{"formula": "complex of one oxygen vacancy and 2 hydrogen atoms near the a-HfO₂/a-Al₂O₃ interface", "case": "distance from interface 1 into the amorphous Al₂O₃: 0.1 Å", "xc": "HISS", "remark": "one site in one model; a metastable level in HSE06; a nearby site is lower; a lower state of another sort isn't counted; the same calculation in HSE06 missed its lab check", "Et − Ev (+2/+1), a-HfO₂ [eV]": 5.42}
{"formula": "an O vacancy with added Cl near the interface of amorphous HfO2 on amorphous SiO2", "case": "5.5 Å into the amorphous HfO2 from interface 1", "xc": "HISS", "remark": "one site in one model; includes a wider rearrangement of the stack; the same calculation in HSE06 missed its lab check", "Et − Ev (+3/+1), a-HfO₂ [eV]": 1.26}